Computed values

Compound & Space group & Case & Functional & Remark & Result \\
\hline
Hf$_{0.5}$Zr$_{0.5}$O$_2$:Sc,Cl (P21/c monoclinic) with 6.25% cation-site Sc and 3.12% anion-site Cl & - & no applied stress, one SQS realization with cell contents Hf$_{15}$Zr$_{15}$Sc$_2$O$_{62}$Cl$_2$ & DFT-HSE06 & not checked against measurements & calculated E$_g$ (counting any defect levels) 5.37 eV \\
bare tetragonal SrTiO3(001), SrO-ended & - & ordered monolayer of the phosphonic acid C4H11O3P (R-PO(OH)2 → RPO3H* + H*, R = butyl, H* on a surface anion) & r²SCAN+rVV10 on rev-vdW-DF2 geometries & this kind of calculation missed its lab check; at one density or more, protons moved, so the layer isn't quite the equation's product; at one density or more, includes a rearrangement of the surface & surface coverage that minimizes the energy per molecule (out of 2.2, 3.3 and 4.95) 2.20 molecules/nm² \\
reaction Ru(EtCp)(dmpd)* → Ru(EtCp)* + dmpd* on Ru(10-15) & - & dmpd: 2,4-dimethylpentadienyl & harmonic transition-state theory on optB88-vdW//rev-vdW-DF2 & the same calculation in rev-vdW-DF2 missed its lab check on barriers & log10 of the forward rate coefficient in s⁻¹ at 200 °C 11.6; log10 of the forward rate coefficient in s⁻¹ at 300 °C 11.8; log10 of the forward rate coefficient in s⁻¹ at 400 °C 12.0 \\
V_N defect in the interface region of Si$_3$N$_4$ on GaN(1-100) & - & 0.5 Å deep in GaN from interface 2, site coordinated by 3 Ga and 1 Si & DFT-HSE06 & one site in one model; includes a wider rearrangement of the stack; not converged with the cell's size; this method missed its lab check & effective correlation energy U for defect charge q = +1 1.39 eV \\
molybdenum & Im-3m, cubic & ordered substitutional alloy with Nb occupying 1/16 of the Mo sites, Mo$_{15}$Nb (Pm-3m), neutral cell, [100] uniaxial tension with lateral and shear stresses relaxed & RPBE & - & tensile Cauchy stress σ at a strain of 1% 3.52 GPa; tensile Cauchy stress σ at a strain of 2.5% 8.36 GPa; tensile Cauchy stress σ at a strain of 5% 15.5 GPa; tensile Cauchy stress σ at a strain of 7.5% 21.5 GPa; tensile Cauchy stress σ at a strain of 10% 25.6 GPa; tensile Cauchy stress σ at a strain of 11.2% 26.7 GPa \\
tetragonal iridium oxide & P4$_2$/mnm, tetragonal & vacancy-assisted rhodium migration, substitutional on the Ir site, paired with V_Ir & PBEsol on r²SCAN geometries & the same calculation in r2SCAN missed its lab check & Q at fixed vacancy concentration 4.50 eV \\
bare, unpassivated (-111) surface of the monoclinic polymorph of ZrO$_2$ & - & Cl atom (bonded to Si; 1.9 Å above the adsorbate-free surface's top heavy atom) of intact adsorbed SiCl4, at a coverage of 0.75/nm² & PBEsol ΔSCF on r²SCAN+rVV10 geometries & its lab check passed, but had no case like this; at best metastable, as a reacted form is lower & Cl 2p3/2 core ionization energy (relative to the vacuum level of the surface with no adsorbate, calibrated using one experimental peak) 204.07 eV \\
bare In0.5Ga0.5As(110) & - & etch step CH3Cl(g) → CH3 (on 1 As) + Cl (on 1 In) (CH3Cl breaking its C-Cl bond), 1.46 nm² cell & r²SCAN+rVV10 & the alloy is an ordered stand-in & scissile Cl–C bond length in the transition structure 2.23 Å; lower bound for the imaginary wavenumber at the transition state 415 1/cm \\
an O vacancy near the interface of HfO2 on Ge(001) & - & 0.4 Å into the amorphous HfO2 from interface 1, the upper (001) face of Ge against HfO2, at a site bonded to 2 Ge + 1 Hf & TASK & one site in one model; one charge is only metastable; includes a wider rearrangement of the stack; the carrier is trapped on other atoms nearby; the same calculation in HSE06 missed its lab check & +1/0 CTL with respect to the VBM of Ge -0.56 eV \\
monoclinic hafnium oxide & P2$_1$/c, monoclinic & indium–aluminum defect pair (In$_\text{Hf}$–Al$_\text{Hf}$), charge -1, spin 1/2, about C1 symmetry, nucleus: Hf with 7 O at 2.03 to 2.28 Å, 3.68 Å from the atom with the most spin & DFT-HSE06 & this charge is never the stable one; the isotropic part lacks core polarization & ¹⁷⁷Hf HFC principal value A$_{ii}$ (lowest in magnitude) -1.82 MHz; hafnium-177 hyperfine interaction tensor eigenvalue with the middle absolute value -4.50 MHz; ¹⁷⁷Hf A-tensor eigenvalue of largest magnitude -4.84 MHz \\
α-cristobalite SiO2(101) with 4.9 single silanols per nm² & - & reaction O-Si(SiCl3)Cl2* + iPrOH → O-Si(SiCl3)Cl(OiPr)* + HCl (co-reactant's ligand exchange; following O-H* + Si2Cl6 → O-Si(SiCl3)Cl2* + HCl; the grafted Si is bonded to one O of the surface; SiCl3 = trichlorosilyl), 1.63 nm² cell & transition-state theory on RPBE//r²SCAN+rVV10 & r2SCAN+rVV10 missed its lab check on barriers; a higher saddle may lie on the way & log_10 r for barrier crossing from the gas phase (r in s⁻¹ per unoccupied site, p = 1 Torr, T = 100 °C) -10.7; log_10 r for barrier crossing from the gas phase (r in s⁻¹ per unoccupied site, p = 1 Torr, T = 200 °C) -8.6; log_10 r for barrier crossing from the gas phase (r in s⁻¹ per unoccupied site, p = 1 Torr, T = 300 °C) -7.3; log_10 r for barrier crossing from the gas phase (r in s⁻¹ per unoccupied site, p = 1 Torr, T = 400 °C) -6.3 \\
amorphous mixed oxide of indium, gallium and zinc in the atomic proportions 1:2:1 & - & O atom (bonded to 1 In and 2 Ga; 3.76 Å from the defect) at interstitial H (charge +1; as a hydroxyl; nearest metals Ga at 2.5 Å, In at 2.7 Å, In at 3.0 Å, Zn at 3.0 Å and Ga at 3.1 Å) & LAK on r²SCAN geometries & such values missed their lab check; a learned potential made the glass & ¹⁷O quadrupolar coupling constant C_Q 4.85 MHz \\
amorphous mixed oxide of indium, gallium and zinc in the atomic proportions 1:3:2 & - & O atom (neighbours Ga at 1.86 Å (which has 4 O), Ga at 1.96 Å (5 O), Ga at 1.98 Å (4 O); 5.26 Å from the defect) at an O vacancy (charge +1; the missing O was bonded to 3 Ga; nearest metals Ga at 2.1 Å, Ga at 2.5 Å, Ga at 2.6 Å, Zn at 2.7 Å and Ga at 3.5 Å) & HSE06 on r²SCAN geometries & a learned potential made the glass; this form is never the stable one in HSE06 & s-orbital spin population in the atom's PAW sphere 0.010 electrons; α minus β p-electron population in the atom's PAW sphere 0.094 electrons \\
monoclinic IGZO & P2/m, monoclinic & vacancy–hafnium defect pair (Vac$_\text{Ga}$–Hf$_\text{In}$), ordered cation arrangement, at the In site with 6 O nearest neighbours, mean distance 2.19 Å, net magnetization 1 μB in charge state -1 and 0 μB in charge state -2 & DD-r²SCAN & such values missed their lab check & reorganisation energy λ for q = -1, starting at the q = -2 equilibrium geometry 1.19 eV; Huang–Rhys factor in charge state -1, starting from the geometry of charge state -2 47; effective phonon energy at charge -1, -1/-2 configuration coordinate 22 meV; reorganisation energy λ for q = -2, starting at the q = -1 equilibrium geometry 1.40 eV; Huang–Rhys factor in charge state -2, starting from the geometry of charge state -1 43; effective phonon energy at charge -2, -1/-2 configuration coordinate 29 meV \\
rutile tin dioxide & P4$_2$/mnm, tetragonal & manganese substitutional on tin, charge -1, spin 2, about C2h symmetry, nucleus: Sn with 6 O at 2.04 to 2.08 Å, 3.69 Å from the atom with the most spin, mean of 4 alike & DD-PBE0 on HSE06 geometries & - & Voronoi atomic spin population ρ 0.003 electrons \\
orthorhombic titanium disilicide & Fddd, orthorhombic & Cr randomly substituted for Ti, defect concentration 36% on the Ti sublattice, 11.9 per 100 sites overall, FM starting configuration & DFT-PBEsol & - & typical nearest-neighbour Cr–Cr separation 3.14 Å; typical interatomic distance from chromium to the closest titanium atom 3.10 Å; typical interatomic distance from chromium to the closest silicon atom 2.44 Å; typical nearest-neighbour Ti–Ti separation 3.09 Å; typical interatomic distance from titanium to the closest silicon atom 2.50 Å; typical nearest-neighbour Si–Si separation 2.46 Å \\